First-principles data

Q: What does r2SCAN give for Ta on W's site next to a vacancy of S in 2H-WS2 in P63/mmc (2H polytype, at the measured lattice, charge -1, atom: Ta with 5 S at 2.41 to 2.44 Å and 2 W at 3.04 Å, part of the defect)?
A: The Ta Bader charge q (ground state) is 1.57 e.

Task: estimate the r2SCAN on r2SCAN+rVV10 geometries result for a surface Ta atom (bonded to 5 N, and to F of the adsorbate; 0.5 Å below the adsorbate-free surface's top heavy atom) beside reacted CH3F (split into CH3 (on Ta) and F (on Ta)) on bare cubic TaN(100), distorted (coverage 0.65 per nm²) (remark: the thin slab distorts; the surface is metastable, as it has a lower form; other products may be lower).
Answer: ground-state q_Bader(Ta) 2.22 e and Bader charge of Ta with the core hole (hole charge included) 1.73 e